According to PBE, CoNiAsP (No. 25) has a D(E) averaged from about 0.4 eV below to about 0.4 eV above EF of 0.622 states/eV per atom.
At the LDA level, a (110)-oriented surface of chalcopyrite CdGeAs₂ (No. 122) (film thickness 12.6 Å) shows an ionization potential of 5.03 eV.
According to PBEsol, a neutral Se vacancy in Mn2SSe (R-3m) (28-atom cell) has a mean radial displacement of the defect's first coordination shell (positive outward) of 0.401 angstrom and a largest displacement of a host atom of 0.418 angstrom.
At the PET-MAD-S 1.6 (machine-learned potential) level, ordered Hf₀.₅Ti₀.₅N (No. 12) (remark: without LO-TO splitting) shows a highest Γ-point phonon frequency of 603 cm⁻¹.
At the PBEsol level, the (10-10) surface of Mn3FeTe4 (P-3m1) (3.5 Å film) shows an average nearest-neighbour interatomic distance of 2.637 angstrom, a slab thickness between the outermost nuclei of 2.533 angstrom and a minimum distance between any two atoms of 2.535 angstrom.
According to PBE+D3(BJ), a nanosheet of 4Hc-TaSe₂ (3-layer slab) has an average nearest-neighbour interatomic distance of 2.596 angstrom, a vertical distance between the top and bottom atoms of 15.86 angstrom and an average spacing between neighboring layers of 6.245 angstrom.
According to PBE, the (11-20) surface of MgCd3Se2Te2 (P3m1) (6.8 Å film) has an EA of 3.79 eV.
According to PBEsol, a (100) surface slab of HfSi (slab thickness of about 14 Å) has a calculated energy band gap of 0.00 eV.
At the r2SCAN level, N on the C site in 3C-SiC (No. 216) (site fraction 1/27) shows a unit cell dimension a of 4.347 angstrom, an average distance from the impurity site to the 4 nearest atoms of 1.912 angstrom and a volume change per atom of -0.527 %.
According to LAK, a (010)-oriented surface of marcasite-type FeP₂ (film thickness 14.0 Å) (remark: doubtful) has a calculated lowest direct band-gap energy E_dir of 0.794 eV.
According to MACE-MPA-0 (machine-learned potential), LuNbO₄ (No. 4) has an average volume per atom of 12.0 Å3/atom.
At the PBE+D3(BJ) level, Mo₃SeS₅ (No. 8) shows a mass per unit volume of 5.528 g/cc, an average nearest-neighbour interatomic distance of 2.412 angstrom, a unit cell dimension a of 5.494 angstrom, a b of 9.516 angstrom, a lattice parameter c of 6.325 angstrom and an angle between the a and c axes of the conventional cell of 106.7 degrees.